First-principles data

HSE06 run on Ba3SbO6 (space group R-3, No. 148), Bi_Sb defect, 1 of 4 replaced finished: density of electronic states g(E) within roughly 0.4 eV on either side of the Fermi level = 0.559 states/eV per atom
mBEEF run on ordered In0.5Ga0.5Cu (space group P4/mmm, No. 123) finished: density of electronic states g(E) within roughly 0.4 eV on either side of the Fermi level = 0.302 states/eV per atom
r2SCAN run on Pt5GaAs (space group P4/mmm, No. 123), neutral Ga_As defect, calculated in a cell of 28 atoms finished: density of electronic states g(E) within roughly 0.4 eV on either side of the Fermi level = 0.346 states/eV per atom
r2SCAN+SOC run on La4SnAsS2 (space group P2/m, No. 10), P_As defect, 1 of 4 replaced finished: density of electronic states g(E) within roughly 0.4 eV on either side of the Fermi level = 0.329 states/eV per atom
r2SCAN+D3(BJ) run on Ta2ReS5Se (space group Cm, No. 8), neutral S_i defect, calculated in a cell of 36 atoms finished: density of electronic states g(E) within roughly 0.4 eV on either side of the Fermi level = 0.272 states/eV per atom
PBEsol run on Hf12CoPt3 (space group Fm-3) finished: density of electronic states g(E) within roughly 0.4 eV on either side of the Fermi level = 1.093 states/eV per atom, E_mix (ref. Hf3Pt and Hf3Co, both Pm-3n) = 1.522 meV atom⁻¹
PBEsol run on L21 MnCo2Sn, Pt_Co defect, 1 of 16 replaced finished: density of electronic states g(E) within roughly 0.4 eV on either side of the Fermi level = 0.411 states/eV per atom, spin polarization near the Fermi level = 43.98 %, highest spin moment of any atom = 3.222 μ_B
HSE06 run on Ti3Pd (space group Pm-3n, No. 223), Cd_Pd defect, 1 of 8 replaced finished: density of electronic states g(E) within roughly 0.4 eV on either side of the Fermi level = 0.829 states/eV per atom
r2SCAN run on Fe8CoNi (space group P3m1, No. 156) finished: density of electronic states g(E) within roughly 0.4 eV on either side of the Fermi level = 0.941 states/eV per atom, spin polarization near the Fermi level = -70.31 %, highest spin moment of any atom = 2.645 μ_B
HSE06 run on ordered YIr2Ge0.5Si1.5 (space group P-4m2, No. 115), neutral Si_i defect, calculated in a cell of 30 atoms finished: density of electronic states g(E) within roughly 0.4 eV on either side of the Fermi level = 0.305 states/eV per atom
r2SCAN run on Ba2CuZnO4 (space group P4/mmm) finished: density of electronic states g(E) within roughly 0.4 eV on either side of the Fermi level = 0.093 states/eV per atom
r2SCAN+SOC run on La2Pd4ZnAl3 (space group C222), Ba substituting for La, 1 in 8 finished: density of electronic states g(E) within roughly 0.4 eV on either side of the Fermi level = 0.633 states/eV per atom
r2SCAN run on Pt2PdSi4 (space group R-3m, No. 166), neutral V_Si defect (6-fold site), calculated in a cell of 28 atoms finished: density of electronic states g(E) within roughly 0.4 eV on either side of the Fermi level = 0.295 states/eV per atom
PBEsol run on rock salt yttrium monoselenide (space group Fm-3m, No. 225) finished: density of electronic states g(E) within roughly 0.4 eV on either side of the Fermi level = 0.494 states/eV per atom
rMGGAC run on IrAl3 (space group P6_3/mmc, No. 194) finished: density of electronic states g(E) within roughly 0.4 eV on either side of the Fermi level = 0.179 states/eV per atom
r2SCAN+SOC run on Ta7VC8 (space group P-1, No. 2), Si_C defect (site 4 of 4), 1 of 16 replaced finished: density of electronic states g(E) within roughly 0.4 eV on either side of the Fermi level = 0.323 states/eV per atom
r2SCAN+rVV10 run on FeCo2AlC (space group P2/m), Mn substituting for Fe, 1 in 6 finished: density of electronic states g(E) within roughly 0.4 eV on either side of the Fermi level = 0.592 states/eV per atom, spin polarization near the Fermi level = -29.92 %, M_tot per cell = 23.76 μ_B, highest spin moment of any atom = 2.311 μ_B
r2SCAN run on Co5NiAg2 (space group Cm), In substituting for Ag (next to 2 Ag and 11 Co), 1 in 6 finished: density of electronic states g(E) within roughly 0.4 eV on either side of the Fermi level = 0.881 states/eV per atom, spin polarization near the Fermi level = -69.07 %, M_tot per cell = 29.19 μ_B, highest spin moment of any atom = 1.964 μ_B
PBEsol run on EuPt4In (space group F-43m, No. 216), Ba_Eu defect, 1 of 4 replaced finished: density of electronic states g(E) within roughly 0.4 eV on either side of the Fermi level = 1.244 states/eV per atom, spin polarization near the Fermi level = 69.26 %, M_tot per cell = 19.69 μ_B, highest spin moment of any atom = 6.599 μ_B
r2SCAN run on Au3Ag2In (space group Pmmn, No. 59), neutral Au_Ag defect, calculated in a cell of 24 atoms finished: density of electronic states g(E) within roughly 0.4 eV on either side of the Fermi level = 0.258 states/eV per atom
PBEsol+D3(BJ) run on ordered Sn0.5Ge0.5 (space group Cm, No. 8) finished: density of electronic states g(E) within roughly 0.4 eV on either side of the Fermi level = 0.109 states/eV per atom
PBEsol run on Mg5InY8Ga2 (space group P4/mmm, No. 123), middle pair finished: density of electronic states g(E) within roughly 0.4 eV on either side of the Fermi level = 0.823 states/eV per atom, pair interaction energy E_int (negative values indicate attraction) = -0.015 eV
OFR2 run on Ca2RuRh3Si4 (space group P-4m2, No. 115) finished: density of electronic states g(E) within roughly 0.4 eV on either side of the Fermi level = 0.386 states/eV per atom
PBEsol run on Pt3In2 (space group P63/mmc), Be substituting for Pt, 1 in 24 finished: density of electronic states g(E) within roughly 0.4 eV on either side of the Fermi level = 0.245 states/eV per atom